First-principles data

PBE gives In2Al3As5 in C2 (+2% biaxial strain in the (001) plane, other dimensions held) an average nearest-neighbor distance of 2.546 Å, a min. Al–1NN distance of 2.504 Å and a longest Al bond length in the first coordination shell of 2.540 Å. PBEsol gives Sr₂SbH in P4/mmm (in the unit cell of Sr₂SbF) an average nearest-neighbor distance of 2.765 Å and a ⟨d_NN⟩ (H site, 4-fold coordination) of 2.564 Å. PBEsol gives an isolated sheet of NbAgCl₆ an average nearest-neighbor distance of 2.370 Å, a distance between the outermost atomic planes of 9.215 Å, a unit-cell parameter a of 6.232 Å, a cell length b of 6.779 Å and a ⟨d_NN⟩ (Ag site, 8-fold coordination) of 3.073 Å. PBE gives AlN in F-43m (on the lattice of GaN) an average nearest-neighbor distance of 1.970 Å and a ⟨d_NN⟩ (Al site, 4-fold coordination) of 1.970 Å. LDA gives CaCuO2 in P4/mmm (+3.6% biaxial strain in the (001) plane, other dimensions held) an average nearest-neighbor distance of 2.095 Å, a min. Ca–1NN distance of 2.499 Å and a longest Ca bond length in the first coordination shell of 2.499 Å. r²SCAN predicts that AgZn2GaS4 in Pmn21 (on the lattice of AgCd2GaS4) has an average nearest-neighbor distance of 2.411 Å and a ⟨d_NN⟩ (Zn site, 4-fold coordination) of 2.453 Å. PBE gives NiCoFeMn in Amm2 (in the unit cell of MnFeCoPd) an average nearest-neighbor distance of 2.568 Å and a ⟨d_NN⟩ (Ni site, 14-fold coordination) of 2.760 Å. PBEsol predicts that SnSiO4 in Cmmm (+1.5% biaxial strain in the (010) plane, other dimensions held) has an average nearest-neighbor distance of 1.864 Å, a min. Sn–1NN distance of 2.049 Å and a longest Sn bond length in the first coordination shell of 2.082 Å.